Computed values

According to r2SCAN, Sc interstitial in hydrogenated amorphous silicon nitride (a-SiN:H, 20 at.% H) (net charge +1, Fermi energy at midgap, cell average over ground-state sites) (remark: not checked against measurements; the glass is a bond-switching model; the guest binds to a flaw of the glass in some cells) has a solution energy (against bulk Sc) of -1.83 eV and a solution energy (against a free Sc atom) of -5.84 eV.